First-principles data

MS-B86bl gives Hf6P2Pt (P-62m) a density of states within about 0.2 eV of the Fermi level of 0.617 states/eV per atom.
HSE06 gives the (101) surface of Th2Ge (I4/mcm) (11.6 Å film) a density of states within about 0.2 eV of the Fermi level of 0.745 states/eV per atom.